{"compound": "ScTl₂InCl₆", "space_group": "R3, No. 146", "method": "PET-OMat-S (machine-learned potential)", "E_f [eV per atom]": -1.6}
{"compound": "TiVMoIr", "space_group": "F-43m, No. 216", "method": "LDA", "E_f [eV per atom]": -0.5}